GaY3Zn2 (P4/mmm) / r2SCAN / free-carrier plasma energy without interband screening: 3.80 eV / lowest principal unscreened plasma frequency: 3.62 eV / lowest plasmon energy ħω_pl: 13.16 eV / solar absorptance αs (opaque): 46 % / visible transmittance T_vis at a film thickness of 10 nm: 23 % / spectral width of the hyperbolic regime: 0.00 eV
La2Si3Zn5 (P-4m2) / r2SCAN / free-carrier plasma energy without interband screening: 2.79 eV / lowest principal unscreened plasma frequency: 2.36 eV / lowest plasmon energy ħω_pl: 13.60 eV / plasmonic FOM (−Re ε/Im ε) at 633 nm: 0.27 / solar absorptance αs (opaque): 35 % / visible transmittance T_vis at a film thickness of 10 nm: 16 %
Hf6IrSb2 (P-62m) / r2SCAN / free-carrier plasma energy without interband screening: 3.53 eV / lowest principal unscreened plasma frequency: 1.86 eV / lowest plasmon energy ħω_pl: 18.17 eV / solar absorptance αs (opaque): 45 % / visible transmittance T_vis at a film thickness of 10 nm: 22 % / spectral width of the hyperbolic regime: 0.00 eV
Fe7Ge6Ti4 (Im-3m) / r2SCAN / free-carrier plasma energy without interband screening: 1.79 eV / lowest principal unscreened plasma frequency: 1.56 eV / lowest plasmon energy ħω_pl: 19.10 eV / solar absorptance αs (opaque): 45 % / visible transmittance T_vis at a film thickness of 10 nm: 23 % / average interband contribution to Im(ε) in the 800–2500 nm range: 40